DFT results

Within PBEsol, cubic ZrGa₂Al in Fm3̄m, no. 225 is found to have a density of 6.081 g/cm³, a mean distance to the nearest neighbour of 2.838 Å, a lattice constant a of 6.553 Å and a mean distance from the Ga site to its 8 nearest neighbours of 2.838 Å. hexagonal ZrTaN₂ in P6̄m2, no. 187 was studied in PBEsol, where its density equals 11.30 g/cm³, its mean distance to the nearest neighbour equals 2.211 Å, its lattice constant a equals 3.036 Å, its lattice constant c equals 5.525 Å and its mean distance from the Zr site to its 6 nearest neighbours equals 2.274 Å. Within PBEsol, rock-salt BaTe in Fm-3m (+1.5% uniaxial strain along [110]) is found to have a density of 5.216 g/cm³, a mean distance to the nearest neighbour of 3.472 Å, a shortest distance from Ba to its first shell of neighbours of 3.472 Å, a longest distance from Ba to its first shell of neighbours of 3.486 Å and a mean transverse strain of -0.476 %. In experiments on unstrained BaTe (Fm-3m), the density is 5.13 g/cm³ (298 K). Within PBEsol, rhombohedral CuRhO₂ in R3̄m, no. 166 is found to have a density of 8.266 g/cm³, a mean distance to the nearest neighbour of 2.122 Å, a lattice constant a of 3.103 Å, a lattice constant c of 14.34 Å and a mean distance from the Cu site to its 6 nearest neighbours of 2.225 Å. In the lab, it shows a = 3.075, c = 17.165 Å (CsCl2I type).